| formula | symmetry | case | method | result |
|---|---|---|---|---|
| Cd4HgTe5 | R3m | - | r2SCAN and r2SCAN+rVV10 | static relative permittivity 12.5 |
| TiNb5Ir2 | P-4m2 | - | PBEsol + spin-orbit coupling | SC transition temperature (mu star = 0.10) 0.34 K; SC transition temperature (mu star = 0.16) 0.00 K |
| Cu2Th | P6/mmm | - | DFT (r2SCAN) | DOS at EF with SOC 0.67 per eV per atom |
| B2GeO8Sm2 | Pbcn | - | DFT (r2SCAN) | electronic contribution to the dielectric constant 3.56; vibrational part of the static dielectric constant 8.29; index of refraction (n) 1.89; optical birefringence 0.053; normal-incidence reflectivity from ε∞ 0.094; αel 15.6 Å³ per formula unit |
| AsCd2P3Si2 | C2 | temperature: 600 K | DFT (r2SCAN) | lattice heat conductivity 4.5 W m⁻¹ K⁻¹; monoisotopic lattice thermal conductivity 4.5 W m⁻¹ K⁻¹; κ_lat (grain size 100 nm) 2.0 W m⁻¹ K⁻¹; phonon thermal diffusivity 2.5 mm²/s; CV/V 1.82 MJ/(m³ K); heat-capacity-weighted anharmonic phonon linewidth as a percentage of frequency 2.1 |
| Ca2MgNpN4 | I4/mmm | - | DFT (r2SCAN) | u_rms of Ca along c at 298 K 0.070 Å; √⟨u_⊥c²⟩ of Ca at 298 K 0.065 Å; u_rms of Mg along c at 298 K 0.148 Å; √⟨u_⊥c²⟩ of Mg at 298 K 0.088 Å; u_rms of Np along c at 298 K 0.056 Å; √⟨u_⊥c²⟩ of Np at 298 K 0.053 Å |
| Bi2O5S | P1 | n-type conduction | r2SCAN + spin-orbit coupling | Seebeck coefficient at 600 K and a carrier concentration of 1e+18 cm⁻³ -575 μV K⁻¹; Seebeck coefficient at 600 K and a carrier concentration of 1e+19 cm⁻³ -378 μV K⁻¹; Seebeck coefficient at 600 K and a carrier concentration of 1e+20 cm⁻³ -196 μV K⁻¹; Seebeck coefficient at 600 K and a carrier concentration of 1e+21 cm⁻³ -75 μV K⁻¹ |
| Mg6MnNiO8 | P4/mmm | - | r2SCAN+U | root-mean-square displacement of Mg along one axis at 298 K 0.065 Å; root-mean-square displacement of Ni along one axis at 298 K 0.061 Å; root-mean-square displacement of Mn along one axis at 298 K 0.063 Å; root-mean-square displacement of O along one axis at 298 K 0.065 Å |